tetragonal Sn3PbBa2O9 (space group P4/mmm) by LDA -> calculated VBM–CBM gap 0.59 eV